crystal & case & method & mode kinetic energy fraction on the defect H & fraction of the mode's kinetic energy on one O atom 0.98 Å from the defect H atom & inclination to the c axis of the motion of the hydrogen atom in the defect [°] \\
\hline
zircon-type HfSiO4 & V_Si-H_i associate, charge -3, C1 but nearly Cs symmetry, local vibrational mode: the only one, mainly a stretch of O-H & r2SCAN & 0.94 & 0.06 & 31 \\